Calculated properties

* Ta-Rh-Al compound TaRh4Al5 in P4/mmm: r2SCAN formation energy per atom -0.98 eV/atom
* hafnium aluminum carbide (Hf3Al4C6) in R-3m: r2SCAN shear modulus 151 GPa, elastic modulus 364 GPa, Poisson ratio 0.20, mass density 7.68 g/cm3, incompressibility K 205 GPa, Ranganathan–Ostoja-Starzewski anisotropy index 0.04
* Sr2ZnAl7 in P-4m2: r2SCAN imaginary dielectric function ε2 (interband only) at 3 eV 21, imaginary dielectric function ε2 (interband only) at 5 eV 4.1
* Ag-Au-Al compound AgAu5Al2 in Immm: r2SCAN mean atomic volume 17.2 A^3/atom
* Nb-Fe-Ni-Al compound NbFeNiAl in F-43m: r2SCAN (remark: metallic, and in good metals electrons carry most of the heat) Pugh ratio (K/G) 1.98, P-wave velocity VP 6.59 km/s, transverse sound velocity 3.62 km/s, Debye velocity 4.03 km/s, Debye temperature TD 507 K, minimum lattice thermal conductivity κ_min 1.4 W m-1 K-1
* Na2Zn2S3 in C2/c: r2SCAN average Bader volume per Na atom 9.5 Å^3, average Bader volume per Zn atom 13.4 Å^3, average Bader volume per S atom 32.1 Å^3
* Ti-Cr-Pt compound Ti3CrPt12 in P4/mmm: r2SCAN d ln μ/d ln V of the magnetic moment μ 0.45, incompressibility K 249 GPa
* silver mercury iridium fluoride (Ag2HgIrF8) in P2/m: r2SCAN shifted to the HSE06 gap refractive index at 589 nm in a direction 40° from the a axis 1.83, n (E ∥ b, λ = 589 nm) 2.32, refractive index n for 589 nm light polarised at 44° to the c axis 3.19
* AgAsS3 in Pnma: r2SCAN+rVV10 band center ε_3p − E_VBM of occupied S states -3.69 eV
* cesium lithium chromium hydride (Cs2LiCrH6) in P-3m1: r2SCAN electric field gradient (EFG) Vzz at hydrogen nuclei 0.59 ×10²¹ V/m², asymmetry parameter η of the H EFG tensor 0.25, H quadrupolar coupling constant CQ (absolute value) 0.041 MHz, highest-frequency H NQR line 0.033 MHz
* Ba2YTaO6 in I4/m: r2SCAN electron effective mass in the ab plane 0.90 m_0, electron mass parallel to the c-axis 0.50 m_0
* Ta3GeB2 in P63/mmc: r2SCAN DOS at EF 0.38 per eV per atom
* Zn2TeO5 in C2/c: r2SCAN hole effective mass along [101] 1.4 m_0, hole effective mass along [010] 11 m_0, hole effective mass mh* at 20° to the [10−1] axis 14 m_0
* KPdCr2O8 in P-3: r2SCAN shifted to the HSE06 gap no(589 nm) 2.25, refractive index for 589 nm light polarised parallel to the c-axis 2.45
* MnPtSbO6 in C2/c: r2SCAN+U m(Mn) 3.52 μB
* scandium bismuth antimonide (Sc4BiSb3) in I4/mmm: r2SCAN+rVV10 intraband plasma frequency 2.52 eV, Fermi-surface rms average of vF 6.48 ×10⁵ m/s, product of resistivity and mean free path 52.1 ×10⁻¹⁶ Ω m², minimum plasma energy ħω_p 2.46 eV, highest plasma frequency ωp in any direction 2.62 eV, ρ0λ along the best axis 48.2 ×10⁻¹⁶ Ω m²
* HfTi2Pd in P4mm: r2SCAN mean atomic volume 17.4 A^3/atom
* rubidium sodium rhodium fluoride (Rb2NaRhF6) in Fm-3m: r2SCAN ΔE(VB1–VB2) 0.00 eV
* yttrium tantalum boride (Y2TaB6) in P6/mmm: r2SCAN resistivity–mean free path product along the worst axis 16.5 ×10⁻¹⁶ Ω m²
* Tl3Nd2DyTe6 in C2/m: r2SCAN+rVV10 shifted to the HSE06 gap long-wavelength index of refraction 3.01, ε_inf 9.08, refractive index n (λ = 589 nm) 3.58, birefringence in the long-wavelength limit 0.030, optical birefringence at 589 nm 0.026, direct absorption onset at α = 1 μm⁻¹ 2.19 eV
* Zr3Al in P63/mmc: r2SCAN average interband dielectric loss factor ε″ over the 800–2500 nm band 50
* Sr2GeSe3 in C2/c: r2SCAN+rVV10 incompressibility K 44.9 GPa
* C2H3N5O2 in P212121: r2SCAN+rVV10 a-axis hole mass mh,a 7.7 m_0, hole mass parallel to the c-axis 8.2 m_0, hole effective mass along [010] 20 m_0
* Ni-Pt compound NiPt5 in P-62m: r2SCAN absolute local spin moment on Ni including SOC 1.09 μB, net spin moment with SOC 2.47 μB per formula unit